CoNi2Si6 in Immm, (100) surface, 3.8 Å film by r²SCAN => workfunction 4.7 eV
Zr₂Si (dizirconium silicide) in I4/mcm, no. 140, (101) surface, 4.1-Å-thick slab by GGA-PBE => workfunction 3.0 eV
L12 Fe₃Pt(111) surface, 8.5-Å-thick slab by WC => workfunction 4.9 eV
alpha-MoB2 in P6/mmm, (11-20) surface, 6.0 Å film by vdW-DF-cx => workfunction 5.4 eV
alpha-ThSi2-type lanthanum disilicide(100) surface, 4.3-Å-thick slab by r2SCAN+SOC => workfunction 2.9 eV
TaNbCN(010) surface in Cm, no. 8, 4.5-Å-thick slab by GGA-PBE => workfunction 4.1 eV
Ru (elemental ruthenium), thin film exposing the (0001) face, approximately 9 Å thick, with Pd on the outermost Ru sites by PBEsol+SOC => workfunction 5.2 eV
MoB-type tungsten monoboride(110) surface, 6.6-Å-thick slab by LDA => workfunction 4.9 eV
CuO (copper monoxide) in P6₃mc, no. 186, (101̄0) surface, 8.0-Å-thick slab by GGA-PBEsol => workfunction 5.8 eV [experiment: CuO (C2/c): work function = 5.34 eV (photoemission)]
alpha-moly disilicide(001) surface in I4/mmm, no. 139, 7.8-Å-thick slab by LDA => workfunction 4.7 eV [experiment: MoSi2 (I4/mmm): work function = 4.5 eV (approximate mid-value of reported values)]
RbC₈ (rubidium graphite) in P6/mmm, no. 191, (101̄0) surface, 12.8-Å-thick slab by LDA => workfunction 3.3 eV
NbNiSi in F-43m, (110) surface, 4.0 Å film by GGA-PBEsol => workfunction 4.4 eV